DFT results

Task: estimate the r2SCAN + defect scattering theory result for the point defect Sb_W in W (Im-3m, No. 229) (remark: spin-orbit coupling would change it).
Answer: residual resistivity in the dilute limit 8.62 μΩ cm per at.%

Task: estimate the ωB97X-D3(BJ) result for gaseous c-C2H4O (name: ethylene oxide).
Answer: Hirshfeld charge on each CH2 group 0.10 e and Hirshfeld charge on the O atom -0.19 e

Q: What does HSE06+rVV10 on r2SCAN+rVV10 geometries give for one Pb atom on free-standing pristine monolayer 1H-WSe2 (where it lands, in a periodic sheet of 81 atoms)?
A: The highest filled level relative to the vacuum (on the atom's side) is -4.47 eV and the lowest empty level relative to the vacuum (on the atom's side) is -3.44 eV.

Q: What does r2SCAN+rVV10 give for a 6-atom Co cluster on monolayer 1T-PtSe2 (lowest form found, unreacted with the surface) (remark: this method missed its lab check; a larger cell may hold a lower, longer shape; rests on an intact structure that is metastable against reacting with the surface; the reference is hcp Co, though this method puts fcc lower)?
A: The energy per atom relative to the bulk metal is 1.87 eV.

Q: What does HSE06 + Boltzmann transport with a constant mean free path give for La5Ni2Al3 (Cmcm, No. 63) (r2SCAN structure, axes b < c < a) (remark: the same calculation in r2SCAN missed its lab check; the mean Hall coefficient's sign depends on the scattering that is assumed)?
A: The ordinary weak-field Hall coefficient at 295 K (negative if electron-like) (field along a) is 3.27 ×10⁻¹⁰ m³/C, the ordinary weak-field Hall coefficient at 295 K (negative if electron-like) (field along b) is -1.27 ×10⁻¹⁰ m³/C, the ordinary weak-field Hall coefficient at 295 K (negative if electron-like) (field along c) is 7.75 ×10⁻¹⁰ m³/C and the ordinary weak-field Hall coefficient at 295 K (negative if electron-like) (averaged over directions) is 3.25 ×10⁻¹⁰ m³/C.

Task: estimate the PBE0-D3(BJ)//ωB97X-D3(BJ) result for gaseous HfH3Cl (name: chlorotrihydridohafnium) (remark: not checked against measurements).
Answer: vertical ionization energy 10.84 eV, adiabatic ionization energy (the cation is rearranged) 8.91 eV, vertical electron affinity 0.53 eV, adiabatic electron affinity 0.70 eV and anion vertical detachment energy 1.23 eV

Task: estimate the HSE06 on r2SCAN geometries result for an O atom (bonded to 2 Ga and 1 Zn; 2.80 Å from the defect) at an O vacancy holding one H (charge -1; as H on metal; the missing O was bonded to 1 In and 2 Ga; nearest metals Ga at 2.0 Å, In at 2.1 Å, Ga at 2.2 Å, Ga at 2.6 Å and Ga at 3.4 Å) in amorphous indium gallium zinc oxide with an atomic ratio of In:Ga:Zn = 2:3:1 (remark: such values missed their lab check; a learned potential made the glass; it may ionize in a larger cell; metals trap two of the electrons, and in HSE06 such forms are almost never as stable as charge +1).
Answer: quadrupole coupling C_Q of ¹⁷O 5.52 MHz

Q: What does r2SCAN meta-GGA give for interstitial B at the Σ5 (210)[001] symmetric tilt grain boundary in fluorite NiSi2 (one solute atom per 1.30 nm²) (remark: not checked against measurements; the fracture surfaces are metastable; the cut leaves faces that lie above the crystal's plain ones)?
A: The Rice-Wang change in the work of separation per solute atom (negative if embrittling) (solute left where the cleavage finds it) is 0.40 eV, the change in the work of separation per area (solute left where the cleavage finds it) is 0.05 J/m² and the free-surface segregation energy from an interstitial site in bulk NiSi2 (negative if bound) (solute left where the cleavage finds it) is -3.27 eV.

Task: estimate the DD-PBE0 on r2SCAN geometries result for ruthenium interstitial in amorphous Ta3N5 (charge +2, Fermi level at mid-gap, mean over cells' lowest sites) (remark: not checked against measurements; a learned potential made the glass; the glass settled further in some cells).
Answer: solution energy (against a free Ru atom) -6.69 eV

Task: estimate the r2SCAN meta-GGA result for an O atom (bonded to 2 In, 1 Ga and 1 Zn; 3.08 Å from the defect) at an O vacancy (charge 0; the missing O was bonded to 1 In, 1 Ga and 2 Zn; nearest metals In at 1.7 Å, Zn at 1.9 Å, Zn at 2.1 Å, Ga at 2.6 Å and In at 3.3 Å) in am-InGaZnO4 (remark: not checked against measurements; a learned potential made the glass; with the core hole its sign may differ).
Answer: initial-state O 1s binding-energy shift (relative to its element's mean in the defect-free film) -0.26 eV and initial-state O 1s binding-energy shift (relative to the same atom without the defect) 0.06 eV

Task: estimate the LDA on r2SCAN+rVV10 geometries result for bulk polar (Pca21) Hf0.5Zr0.5O2 (ordered alloy, at -1% biaxial strain in its (111) plane) (remark: not checked against measurements).
Answer: calculated band gap 4.00 eV

Task: estimate the DD-PBE0 result for interstitial O2 in amorphous In-Ga-O (In:Ga = 2:1) (at a site beside a void where it rests at charge 0 as a triplet O2 molecule, with O bonded to In at 2.60 Å, and O bonded to In at 2.54 Å, Fermi level at the conduction band minimum, against O2 gas) (remark: a learned potential made the glass; not checked against measurements, and a related check on crystals missed; without dispersion; one site in one model; includes a lasting rearrangement of the glass).
Answer: formation energy (charge 0) 0.79 eV, formation energy (charge -1) -0.32 eV and formation energy (charge -2) -1.61 eV

Q: What does PBEsol ΔSCF on r2SCAN+rVV10 geometries give for a surface Si atom (bonded to 3 Co and 3 Si, and to C of the adsorbate; level with the adsorbate-free surface's top heavy atom) beside intact adsorbed acetylacetone (enol) on clean CoSi2(111) surface with Si–Co–Si trilayer termination (coverage 0.91 per nm²) (remark: its lab check passed, but had no case like this)?
A: The core-level Si 2p3/2 binding energy (from the Fermi level, calibrated to one measured line) is 99.49 eV and the core-level Si 2p3/2 binding-energy shift (relative to the substrate's own line) is -0.09 eV.

Task: estimate the transition-state theory on r2SCAN+rVV10 result for the reaction O-H* + Mo(NMe2)4 → O-Mo(NMe2)3* + HNMe2 (Mo(NMe2)4 = tetrakis(dimethylamido)molybdenum) on TiN(111), with a full layer of O in the places of the next N, and H on one O in three (0.93 nm² cell, gas at 10 Pa) (remark: this method missed its lab check on sticking probabilities; a lower, reacted state exists; from a constrained structure, not a true saddle; with estimated vibrations).
Answer: log10 of the net rate per site in s⁻¹, ignoring competing reactions (150 °C) 4.2, log10 of the net rate per site in s⁻¹, ignoring competing reactions (250 °C) 4.1, log10 of the net rate per site in s⁻¹, ignoring competing reactions (350 °C) 3.5 and log10 of the net rate per site in s⁻¹, ignoring competing reactions (450 °C) 2.6

Task: estimate the harmonic transition-state theory on optB88-vdW//rev-vdW-DF2 result for the reaction Ti(CH3)Cp2* → Ti(CH3)(Cp)* + (Cp)* on Al-terminated Al3Ti(110) (remark: the same calculation in rev-vdW-DF2 missed its lab check on barriers; DFT didn't follow the whole path).
Answer: log10 of the forward rate constant in s⁻¹ (200 °C) 1.1, log10 of the forward rate constant in s⁻¹ (300 °C) 3.4, log10 of the forward rate constant in s⁻¹ (400 °C) 5.0 and log10 of the backward rate constant in s⁻¹ (300 °C, per site at unit coverages) 1.0

Q: What does LAK ΔSCF on r2SCAN geometries give for an In atom (with a share of the trapped electrons; neighbours O at 2.24, 2.24, 2.26 and 2.32 Å; nearest metal Zn at 2.72 Å; 2.08 Å from the defect) at an O vacancy (charge 0; the missing O was bonded to 3 In and 1 Zn; nearest metals Zn at 1.8 Å, In at 2.1 Å, In at 2.6 Å, In at 2.7 Å and Ga at 3.1 Å) in amorphous indium gallium zinc oxide with an atomic ratio of In:Ga:Zn = 4:2:3 (remark: not checked against measurements; a learned potential made the glass)?
A: The core-level In 3d binding-energy shift (relative to its element's mean in the defect-free film) is -0.37 eV.